1. In5La (#71): r2SCAN meta-GGA elastic stiffness constant C44 29.7 GPa, elastic stiffness constant C55 32.0 GPa, elastic stiffness constant C66 22.5 GPa
2. Nb5Pt2Ta (#115): r2SCAN meta-GGA (remark: metallic, and in good metals electrons carry most of the heat) Pugh's ductility index (B/G) 2.39, P-wave velocity VP 5.25 km/s, shear wave velocity 2.72 km/s, average speed of sound 3.04 km/s, Debye temperature (ΘD) 351 K, minimum lattice thermal conductivity 0.89 W m⁻¹ K⁻¹
3. CCoSiU (#129): r2SCAN meta-GGA DOS(EF) 0.12 per eV per atom
4. ScHfN (P3m1): r2SCAN meta-GGA free-carrier plasma frequency 3.26 eV, RMS Fermi velocity 3.77 ×10⁵ m/s, figure of merit ρ0λ 18.5 ×10⁻¹⁶ Ω m², minimum plasma frequency 2.37 eV, largest principal value of ωp 3.62 eV, electrical resistivity times electron mean free path (ρ·λ) for transport along the best axis 15.2 ×10⁻¹⁶ Ω m²
5. AgBr4KNa2 (#63): r2SCAN+rVV10 shifted to the HSE06 gap energy at which direct absorption first reaches 1 per micrometre 4.20 eV, theoretical onset energy in excess of the band gap Eg 0.05 eV, energy at which direct absorption first reaches 10 per micrometre 5.02 eV, 589 nm absorption coefficient due to k-conserving transitions 0.00 per μm, limiting efficiency of a 0.5-micrometre-thick solar cell based on the direct absorption spectrum 0.0 %
6. Zr2AlSn (P21/m): r2SCAN meta-GGA interband part of Im ε(ω) at a photon energy of 0.5 eV 27, interband part of Im ε(ω) at a photon energy of 0.75 eV 28, interband part of Im ε(ω) at a photon energy of 1 eV 23, interband part of Im ε(ω) at a photon energy of 1.25 eV 21, interband part of Im ε(ω) at a photon energy of 1.5 eV 20, interband part of Im ε(ω) at a photon energy of 2 eV 18
7. AuCu5La6 (#71): r2SCAN meta-GGA unscreened Drude plasma frequency ħω_p 4.65 eV, smallest principal Drude plasma energy ħω_p 4.50 eV, energy of the lowest-lying plasmon 10.83 eV, localised surface plasmon Q factor (−ε1/ε2) for 633 nm light 0.09, solar absorptance αs (opaque) 41 %, fraction of daylight transmitted by a 10-nm-thick film 28 %
8. Au5Cu2Zn2 (#12): r2SCAN meta-GGA N_3d(EF) of Cu in states/(eV·Cu atom) 0.10, N_5d(EF) of Au in states/(eV·Au atom) 0.071, N_3d(EF) of Zn in states/(eV·Zn atom) 0.007
9. Ba3O9Pt2Sr (#164): r2SCAN meta-GGA Curie temperature 213 K, magnetic transition temperature (MFA) 337 K, Curie–Weiss temperature 337 K, total magnon bandwidth W_mag 384 meV
10. Rb2KOsO4 (I4/mmm): r2SCAN meta-GGA ΔHf -1.51 eV atom⁻¹
11. InPdPtY (#164): r2SCAN meta-GGA elastic stiffness constant C11 179 GPa, elastic stiffness constant C12 110 GPa, elastic stiffness constant C13 86.7 GPa, elastic stiffness constant C33 158 GPa, elastic stiffness constant C44 38.0 GPa, elastic stiffness constant C14 1.7 GPa
12. C18H26K2N2O4S4 (#2): r2SCAN+rVV10 magnitude of the N quadrupole coupling constant 4.25 MHz, highest-frequency N NQR line 3.20 MHz